| Crystal | Case | Functional | Remark | Result |
|---|---|---|---|---|
| Si(100)(2×1) with two F atoms per dimer (one on each Si) | etch step (*Ge)2(*GeF)SiF + HF(g) → (*Ge)(*GeF)SiF2 + *GeH (HF breaking the Si-Ge back bond; Ge in place of three of the site's Si neighbours), 1.18 nm² slab model | rev-vdW-DF2//r²SCAN+rVV10 | not checked against measurements | reactant adsorption energy (negative if bound) -0.33 eV; ΔE_rxn from isolated reactants to product -0.57 eV |
| clean GaN (10-10) | reaction C3H8(g) → CH(CH3)2* + H* (dissociative adsorption; CH(CH3)2 goes to the Ga atom and H to the N atom) at two bonded surface atoms (bare Ga and bare N), lateral cell area of 1.32 nm² | rev-vdW-DF2//r²SCAN+rVV10 | not checked against measurements | adsorption energy before reaction (negative if bound) -0.40 eV; energy of reaction, from isolated reactants to product -1.59 eV |